{"compound": "monoclinic ordered AsSbSe0.5Te2.5", "space_group": "No. 8", "system": "V_As× center (next to 6 Te), 30-atom cell", "method": "DFT-PBE", "avg. 1NN radial relaxation around the defect (+ outward, − inward) [angstrom]": 0.181, "max. displacement of host atoms [angstrom]": 0.379}
{"compound": "NaZnAs", "space_group": "P4/nmm", "system": "Pb substituting for Zn, 1 in 8", "method": "SevenNet-l3i5 (machine-learned potential)", "ΔE_sub [eV]": 1.2}
{"compound": "fcc copper", "system": "O_i× center, 27-atom cell, from the pure elements", "method": "SevenNet-l3i5 (machine-learned potential)", "formation enthalpy [eV]": 0.3}
{"compound": "tetragonal zinc aluminum selenide (ZnAl2Se4)", "space_group": "No. 82", "method": "DFT-r2SCAN", "compression modulus [GPa]": 45, "measured": "bulk modulus 43.7 GPa (defect chalcopyrite, second-order Birch-Murnaghan fit, high-pressure X-ray diffraction)"}
{"compound": "trigonal AgScP2S6", "space_group": "No. 163", "method": "DFT-r2SCAN", "calculated min. direct gap [eV]": 2.196}
{"compound": "orthorhombic ordered In0.5Ga0.5P", "space_group": "No. 31", "system": "(100) slab, 10.0 Å film", "method": "DFT-PBEsol", "CBM depth below vacuum [eV]": 4.2}
{"compound": "monoclinic Co3Fe", "space_group": "No. 15", "method": "MEAM (force field)", "compression modulus [GPa]": 200}
{"compound": "HgSbS3", "system": "sheet", "method": "DFT-PBEsol", "IP [eV]": 6.2}
{"compound": "rhombohedral Au3PS3", "space_group": "No. 161", "method": "PET-MAD-S 1.6 (machine-learned potential)", "compression modulus [GPa]": 31}
{"compound": "Ga2AlN3", "space_group": "Cm", "system": "neutral N vacancy (site 6 of 6), 36-atom cell", "method": "DFT-PBE", "remark": "doubtful: the moment doesn't fit the electron count, so bands are partly filled on this k-mesh", "net magnetic moment of the simulation cell (spin only) [μB]": 0.639, "largest local spin magnetic moment μ_spin [μB]": 0.044}
{"compound": "monoclinic Zr4HfC2N3", "space_group": "No. 8", "system": "H_i× center, 30-atom cell, from the pure elements", "method": "PET-OMat-S (machine-learned potential)", "formation enthalpy [eV]": 1.1}
{"compound": "tetragonal zirconium silicon telluride (ZrSiTe)", "space_group": "No. 129", "system": "(100) slab, 5.5 Å film", "method": "DFT-PBE", "electron work function [eV]": 4.4}
{"compound": "3C-SiC", "space_group": "F-43m", "system": "(110) surface, 6.2 Å film, hydrogen-capped", "method": "optB88-vdW", "CBM depth below vacuum [eV]": 2.8}
{"compound": "monoclinic ordered Ge1.5Si1.5N4", "space_group": "No. 9", "system": "vanadium atom occupying a Ge lattice site (site 2 of 3), 1 in 6", "method": "MACE-MPA-0+D3(BJ) (machine-learned potential)", "ΔE_sub [eV]": -0.2}
{"compound": "rhombohedral NiCoSi4", "space_group": "No. 166", "system": "Co_Si× center (10-fold site), 24-atom cell", "method": "rev-vdW-DF2", "electronic density of states near the Fermi level (within about 0.4 eV) [states/eV per atom]": 0.362, "spin polarization near E_F [%]": -6.16, "net magnetic moment of the simulation cell (spin only) [μB]": 1.49, "largest local spin magnetic moment μ_spin [μB]": 1.039}
{"compound": "GeSi11", "space_group": "Cm", "system": "neutral Si vacancy (site 9 of 11), 36-atom cell", "method": "optB88-vdW", "remark": "doubtful", "net magnetic moment of the simulation cell (spin only) [μB]": 0.499, "largest local spin magnetic moment μ_spin [μB]": 0.096}
{"compound": "tetragonal ordered Nb4NiSn0.5Si0.5", "space_group": "No. 89", "method": "DFT-PBEsol", "volume per atom [Å³/atom]": 16}
{"compound": "trigonal Tl9ScY2", "space_group": "No. 164", "method": "DFT-PBEsol", "electronic density of states near the Fermi level (within about 0.4 eV) [states/eV per atom]": 0.514}
{"compound": "monoclinic GeSi2N4", "space_group": "No. 9", "method": "DFT-PBEsol", "calculated largest gap near E_F [eV]": 3.387, "calculated energy gap between occupied and unoccupied states [eV]": 3.387}
{"compound": "rock salt hafnium carbide", "space_group": "No. 225", "method": "DFT-PBE", "lattice constant a [angstrom]": 4.652, "theoretical density [g/cm^3]": 12.57, "nearest-neighbor distance averaged over all atoms [angstrom]": 2.326, "avg. distance from C to its 6 NNs [angstrom]": 2.326, "measured": "a = 4.638 Å (fcc), density 12.67 g/cm³ (fcc)"}
{"compound": "C40 NbSi2", "space_group": "P6222", "system": "(0001) surface, 4.4 Å film", "method": "DFT (LDA)", "calculated band gap [eV]": 0.0, "measured": "bulk NbSi2 (P6222): band gap 0 eV (a metal, no gap)"}
{"compound": "tetragonal CsHF2", "space_group": "I4/mcm", "system": "Ba substituting for Cs, 1 in 8", "method": "PET-OMAD-S (machine-learned potential)", "ΔE_sub [eV]": -1.9}
{"compound": "Ta2WMo2", "space_group": "C2/m", "method": "PET-OMAD-S (machine-learned potential)", "compression modulus [GPa]": 235}
{"compound": "tetragonal VScSi2S2", "space_group": "No. 99", "system": "Si_V× center, 24-atom cell, from the pure elements", "method": "MACE-MPA-0 (machine-learned potential)", "formation enthalpy [eV]": 2.3}